Computed values

Compound; Space group; System; Theory; Remark; Result; measured
zirconium silicate; F-43m, #216; -; DFT-r2SCAN; doubtful; directionally averaged hole effective mass (harmonic mean) 2.121 m0; -
HgCdMg2Te4; Cm, #8; -1% equibiaxial strain in (010); GLLB-SC; -; electron effective mass 0.15 m0; -
ZnCuSrGe2; I-4m2, #119; -0.75% equibiaxial strain in (001); DFT-PBEsol; -; "DOS near E_F (about ±0.2 eV) 0.224 states/eV per atom; elastic strain energy 1.424 meV per atom"; -
MoRe3O12; Im-3m, #229; -; DFT-PBEsol; doubtful; DOS near E_F (about ±0.4 eV) 0.185 states/eV per atom; -
Ge2SiN4; Cc, #9; -1% uniaxial deformation along [010]; DFT-r2SCAN; -; calculated E_g 3.21 eV; -
CoPtOSe; R3m, #160; +2.25% uniaxial deformation along [1-100], cell otherwise fixed; PW91; -; "mean Fermi speed 2.807 10⁵ m/s; elastic strain energy 3.542 meV per atom; tension-positive uniaxial stress 3.359 GPa"; -
ZrHfSe4; -; two-dimensional (2D) nanosheet, ε_biax = +2.4% in plane; HSE06@PBE; -; conduction band minimum below the vacuum level 4.57 eV; -
indium monotelluride-I; -; -2.25% uniaxial deformation along [110]; DFT-PBE; -; "unit-cell parameter a 8.521 Å; c 7.227 Å; crystallographic density D_x 6.139 g/cm³; mean nearest-neighbour distance 3.032 Å; d_min(Te–first shell) 2.847 Å; first-shell Te bond distance (max.) 2.855 Å"; "unstrained InTe (I4/mcm): density = 6.29 g/cm³ (298 K); unstrained InTe (TlSe type, tetragonal, I4/mcm): a = 8.437, c = 7.139 Å"
Cd5Zn5S2Te8; Cm; -1% biaxial strain in the (100) plane; Stillinger-Weber (force field); -; cell volume per atom 28.8 Å^3/atom; -
WZrNa2Cl6; P-3m1, #164; -; MACE-MPA-0 (machine-learned potential); doubtful: it relaxed to a cell whose proportions differ from the given one's by over 8%; lowest zone-centre optic mode frequency (negative when imaginary) -64.37 cm^-1; -
FeLaSi; I41md, #109; -; DFT-PBE; -; "DOS near E_F (about ±0.2 eV) 1.232 states/eV per atom; spin polarization near the Fermi level -42.57 %; max. atomic spin moment m_s 1.771 μB"; -
AgBa2Sb; Fm-3m, #225; -0.5% equibiaxial strain in (110); DFT-PBE; -; "elastic strain energy 0.383 meV per atom; avg. in-plane stress (+ = tension) -0.293 GPa"; -